r²SCAN gives ilmenite-type ZnGeO3 (R-3) a mass density of 6.26 g cm⁻³, an E_compound − E_competing phases of 16 meV atom⁻¹ and a cohesive energy of 4.53 eV/atom.

r²SCAN+rVV10 predicts that Y₆CrGe₂S₁₄ (No. 1) has a mass density of 4.09 g cm⁻³, an E_compound − E_competing phases of 5 meV atom⁻¹ and a cohesive energy of 5.30 eV/atom.

r²SCAN gives HfTiN (No. 164) a mass density of 9.52 g cm⁻³, an E_compound − E_competing phases of 66 meV atom⁻¹, a cohesive energy of 6.63 eV/atom and a DOS at the Fermi level of 0.83 per eV per atom.

r²SCAN+U predicts that La₄Ti₅Si₄O₂₂ (No. 12) has a mass density of 4.89 g cm⁻³ and an E_compound − E_competing phases of -17 meV atom⁻¹.

GGA-PBEsol gives Mo16FeNi31 (Fmm2) a mass density of 9.93 g cm⁻³, an E_compound − E_competing phases of 9 meV atom⁻¹ and a DOS at the Fermi level of 0.73 per eV per atom.

r²SCAN gives Ba₂PdCu (No. 59) a mass density of 5.83 g cm⁻³, an E_compound − E_competing phases of 36 meV atom⁻¹, a cohesive energy of 3.32 eV/atom and a DOS at the Fermi level of 0.70 per eV per atom.

LDA gives Ta₃B₂ (No. 127) a mass density of 15.46 g cm⁻³, an E_compound − E_competing phases of -23 meV atom⁻¹ and a DOS at the Fermi level of 0.25 per eV per atom. Experimentally, it has a density of 15 g/cm³ (X-ray).

r²SCAN gives CdGaSbTe (No. 24) a mass density of 5.60 g cm⁻³, an E_compound − E_competing phases of 78 meV atom⁻¹ and a cohesive energy of 2.50 eV/atom.

r²SCAN+rVV10 predicts that Hg3CdTe4 (P-43m) has a mass density of 7.31 g cm⁻³, an E_compound − E_competing phases of 4 meV atom⁻¹ and a cohesive energy of 1.92 eV/atom.

r²SCAN+rVV10 predicts that CuCdAlTe₃ (No. 8) has a mass density of 5.52 g cm⁻³, an E_compound − E_competing phases of 16 meV atom⁻¹ and a cohesive energy of 3.19 eV/atom.

r²SCAN+rVV10 predicts that β-GaSe (P63/mmc) has a mass density of 5.02 g cm⁻³, an E_compound − E_competing phases of -90 meV atom⁻¹ and a cohesive energy of 3.54 eV/atom. In the lab, GaSe (P63/mmc) shows a density of 5.03 g/cm³ (hexagonal).

r²SCAN0 predicts that Ca₇Mg₂₄InO₃₂ (No. 69) has a mass density of 3.74 g cm⁻³ and an E_compound − E_competing phases of 141 meV atom⁻¹.